At the r2SCAN+rVV10 level, a Cl atom (bonded to 3 Ta of the surface; one of 2 alike) of reacted SiH2Cl2 (split into SiH (on Ta), H (on Ta) and 2 × Cl (on Ta)) on bare Ta(110) surface (surface coverage 0.81 nm⁻²) (remark: other products may be lower) shows a shortest adsorbate–surface Cl–Ta distance of 2.52 Å, a longest Cl–Ta(surf) bond length of 2.63 Å and a height above the topmost non-hydrogen atom of the adsorbate-free surface of 1.9 Å.